Zr2TiSnS8 (C2/m), C2/m order with 33% unlike pairs by DFT (PBEsol) (remark: doubtful: it includes the strain energy of another functional's geometry) → energy relative to the C2/m order with 67% unlike pairs -21.25 meV/atom
VTaNbC3 (C2/m), C2/m order with 56% unlike pairs by AM05 (remark: doubtful: it includes the strain energy of another functional's geometry) → energy relative to the C2/m order with 67% unlike pairs -0.115 meV/atom
Na2AgAl3O6 (C2/m), C2/m order with 56% unlike pairs by DFT (PBE) (remark: doubtful: it includes the strain energy of another functional's geometry) → energy relative to the C2/m order with 67% unlike pairs -3.482 meV/atom